h-BN, B-site Cu
functional: r2SCAN+rVV10 with HSE06 band edges
remark: less sure for a partly filled d or f shell; the host's gap may be too narrow; this method missed its lab check
transition level above valence band (+1/0): 0.55 eV
transition level below conduction band (+1/0): 4.96 eV
transition level above valence band (0/-1): 3.09 eV
transition level below conduction band (0/-1): 2.42 eV
transition level above valence band (-1/-2): 4.38 eV
transition level below conduction band (-1/-2): 1.13 eV

clean amorphous InGaZnO4, surface Zn atom (bonded to 3 O, and to Cl of the adsorbate; 1.7 Å below the adsorbate-free surface's top heavy atom) beside intact adsorbed GaCl3, adsorption density 0.86 nm⁻²
functional: PBEsol ΔSCF on r2SCAN+rVV10 geometries
remark: its lab check passed, but had no case like this; one small patch, and a learned potential made the glass; partly dissociated, with a bond stretched by over 18%
core-level Zn 2p3/2 binding-energy shift (relative to the substrate's own line): 0.41 eV

polar orthorhombic (Pca21) HfO2 with Si on 9.38% of the cation sites, stress-free, one quasi-random Hf29Si3O64 cell, single domain, axis 1 the long one and 3 along the polarization as counted from fluorite
functional: DFT (LDA)
remark: not checked against measurements
elastic constant C44: 78 GPa
elastic constant C55: 23 GPa
elastic constant C66: 96 GPa

gaseous Zn(NCO)2, name: bis(isocyanato)zinc
functional: ωB97M-V//ωB97X-D3(BJ)
N 2p share of the orbital emptied by vertical ionization: 58 %
O 2p share of the orbital emptied by vertical ionization: 35 %
root-mean-square radius of the orbital emptied by vertical ionization: 2.9 Å

O_i defect in amorphous In-Ga oxide, cation ratio In:Ga = 2:1, site geometry at q = 0: peroxide, O(1)–Ga 1.96, 2.23 Å, O(2)–Ga 1.96 Å, O(2)–In 2.28 Å
functional: DFT-r2SCAN
remark: a learned potential made the glass; not checked against measurements, and a related check on crystals missed; the RPA puts such levels lower in energy; one site in one model
transition level below conduction band (0/-2): 0.55 eV

amorphous phase of In-Ga-Zn-O with 4:1:1 cation stoichiometry, O atom (bonded to 4 In; 2.75 Å from the defect) at an O vacancy holding two H (charge +2; as one H on metal and a hydroxyl; the missing O was bonded to 3 In and 1 Zn; nearest metals Zn at 1.9 Å, In at 2.1 Å, In at 2.2 Å, In at 2.4 Å and In at 3.6 Å)
functional: LAK on r2SCAN geometries
remark: such values missed their lab check; a learned potential made the glass
quadrupole coupling C_Q of ¹⁷O: 1.49 MHz

ordered In0.75Al0.25As [P-43m], Ga_Al center, alloy with an ordered atomic arrangement
functional: r2SCAN+rVV10 with HSE06 band edges
only stable charge: 0.00 e

Cu [Fm-3m], (301) slab, off-cut from (100), not reconstructed
functional: RPBE on rescaled PBEsol geometries
remark: not checked against measurements
work function: 4.2 eV
experiment: Cu (Fm-3m): work function = 4.7 eV (photoelectric)

a-Al2O3-coated a-InGa3Zn2O8, O atom (bonded to 3 Al at 1.80 to 1.89 Å; 4.8 Å into the amorphous Al2O3 from the interface) in a stack
functional: HSE06 ΔSCF
remark: atoms' shifts narrowly missed their lab check; one small model of the interface; includes this model's interface dipole
core-level O 1s binding-energy shift (relative to the mean line inside the amorphous InGa3Zn2O8): -0.44 eV

substitutional P at a top-layer Si site of Ni/Si-terminated NiSi(111), c > a > b cell setting
functional: rev-vdW-DF2
remark: this method missed its lab check on pure metals
substitution energy (P taken from gaseous PH3 minus 3/2 H2, Si returned to solid Si): -0.77 eV
segregation energy (from the like site 4.9 Å deep, negative if this site is favored): -0.61 eV

H-covered 3C-SiC(001)-2×1, band of the bend of SiH bonded to two C and Si (the higher in wavenumber of 2 such; one mode per cell) at the reacting site after the step CH3(g) + H* → CH4(g) (at a surface Si atom), in-plane cell area of 1.5 nm²
functional: rev-vdW-DF2
remark: the product may have lower forms; less sure, as it couples to atoms that were held
harmonic wavenumber: 725 cm-1

Si(100)-(2×1) with one OH and one H on each dimer (OH all on the same side of the row) and adsorbed SiF2, molecular adsorption, coverage 0.85 nm⁻²
functional: ωB97M-V//r2SCAN+rVV10
remark: not checked against measurements; at best metastable, as a reacted form is lower in r2SCAN+rVV10
adsorption energy (negative if bound): -0.96 eV

Σ21 (541)[-111] symmetric tilt grain boundary in bcc Ta
functional: DFT-r2SCAN
remark: may depend on the cell's size
radius of the largest interstitial hole, to the nearest nucleus: 2.00 Å

rutile IrO2
functional: r2SCAN+SOC
remark: not checked against measurements
squared Drude plasma energy (along a): 12.5 eV²
squared Drude plasma energy (along c): 7.40 eV²

sixth transition state in the aqueous cleavage of the Si-N bond of Si(NH2)2(OH)-NHSiH3 (a cluster model of silicon nitride) by H2SO4, 3 further explicit waters, etchant at 1 mol/L, its parts already together, associative path; at this point: Si-N breaks
functional: ωB97M-V/SMD//B3LYP-D4
Si-N Wiberg bond order (bond to the leaving group): 0.11
intrinsic atomic orbital charge on the central Si: 1.81 e
intrinsic atomic orbital charge on the leaving N: -1.00 e

substitutional copper on an tantalum site in a-Cu50Ta50, averaged over sites
functional: DFT-r2SCAN
remark: not checked against measurements; a learned potential made the glass; only 2 sites gave a value; sites were chosen for an easy hop of the host's atom
binding energy to a neighbouring Ta vacancy (positive if they attract): -0.25 eV
barrier to hop into a neighbouring Ta vacancy: 0.42 eV

wurtzite AlN with 4.17% Be on the cation sublattice and 4.17% O on the anion sublattice, cell and ions relaxed to zero stress, single Al46Be2N46O2 SQS cell
functional: DFT-r2SCAN
longitudinal sound speed along c at open circuit: 11.19 km/s

the gas-phase reaction TiCp2Cl2 + HF → TiCpFCl2 + CpH
functional: transition-state theory on PBE0-D3(BJ)
remark: not checked against measurements; the barrier from the reactants' complex may be much higher
log10 of the rate per molecule in s⁻¹ under 100 Pa of the co-reactant (200 °C): -10.7
log10 of the rate per molecule in s⁻¹ under 100 Pa of the co-reactant (300 °C): -8.4
log10 of the rate per molecule in s⁻¹ under 100 Pa of the co-reactant (400 °C): -6.7

wurtzite GaN with Zn on 8.33% of the cation sites and Si on 8.33% of the cation sites, (0001) film at 0% biaxial strain, one quasi-random Ga40Zn4Si4N48 cell
functional: DFT-r2SCAN
remark: the same calculation in r2SCAN+rVV10 missed its lab check
optical permittivity perpendicular to c: 5.34
optical permittivity along c: 5.53

lone potassium atom on a free-standing one-layer 1T-PtS2 membrane with one missing S atom in the top face
functional: r2SCAN+rVV10
remark: not checked against measurements
barrier to pass through the sheet from where it lands (from above): 5.24 eV
barrier to pass through the sheet from where it lands (from below): 5.06 eV

gas-phase DEA reaction TeHI + e⁻ → TeH⁻ + I
functional: PBE0-D3(BJ)//ωB97X-D3(BJ)
remark: not checked against measurements
thermochemical threshold energy at 0 K: -0.34 eV

interstitial H in amorphous In-Ga-Zn oxide (In:Ga:Zn = 2:1:2), mean over sites, Fermi level at the conduction band minimum, against ½H2
functional: DFT-r2SCAN
remark: a learned potential made the glass; not checked against measurements; some of its traps are shallow in r2SCAN, and may ionise in a larger cell
formation energy (charge -1): 0.83 eV

the gas-phase dissociative ionization e⁻ + Ni(CO)2(py) → Ni(CO)2⁺ + pyridine + 2 e⁻, py: pyridine
functional: r2SCAN-D4//ωB97X-D3(BJ)
remark: not checked against measurements; the double hybrid and the other functionals disagree
thermochemical threshold energy at 0 K: 9.62 eV

Al3O3N in non-crystalline form, reaction Al-O + H2O → Al-OH + H-O of one molecule with one Al-O bond, lowest-lying among such bonds considered
functional: PBE0-D3(BJ) on r2SCAN+rVV10 geometries
remark: barely checked against measurements; a learned potential made the glass; probably about 0.2 eV too low, to judge by coupled cluster on molecules; the search is unsure in glasses with a metal; the molecule may have easier ways to react; a higher saddle may lie on the way
transition-state energy (relative to the free gas and the empty glass): 0.04 eV